Calculated properties

Formula	Symmetry	Case	Theory	Remark	Result
Er2Pt9Ga3	Cmcm	-	r2SCAN meta-GGA	-	rigidity modulus 48 GPa; elastic modulus (E) 132 GPa
Pd$_{3}$Hg$_{7}$	P2$_{1}$/m, #11	(001) surface, slab: large	r2SCAN meta-GGA	-	O adsorption energy (r2SCAN) 1.83 eV; r2SCAN E$_{ad}$(OOH) 3.78 eV; r2SCAN adsorption energy of O relative to that of OOH -1.95 eV
1T-Sc2CCl2	P-3m1	-	r2SCAN meta-GGA	-	compression modulus 35 GPa
Mn$_{16}$O$_{48}$ICl$_{15}$	Pm, #6	-	HSE06+D3	-	D$_{calc}$ 2.68 g/cm³
Ni$_{2}$Rh$_{3}$Si$_{3}$	Pbam, #55	-	r2SCAN meta-GGA	-	magnetic moment 0.00 μB/atom
CsNi$_{3}$FeO$_{8}$	R$\bar{3}$m, #166	(0001) surface	r2SCAN+U	may be polar	surface energy σ 0.49 J/m^2
Pt2Ti13N12	P-3m1	-	r2SCAN meta-GGA	-	magnetic moment 0.00 μB/atom
TlLaSe$_{2}$	R$\bar{3}$m, #166	-	r2SCAN+rVV10	-	calculated E$_{g}$ 1.85 eV